Computed values

Formula & Case & Theory & Remark & ΔE$_{rxn}$ for the ligand-uptake step [eV] \\
\hline
chlorinated m-HfO$_2$($\bar{1}$11) with 9.2 Cl/nm² & reaction Hf* + Cl* + CH3SH(g) → Hf(SCH3)* + HCl(g) at a top Hf atom (originally bonded to 4 O and 3 Cl), cell area 1.31 nm² & RPBE//r2SCAN+rVV10 & not checked against measurements; includes the strain of a crowded layer; may include a rearrangement of the surface & -1.44 \\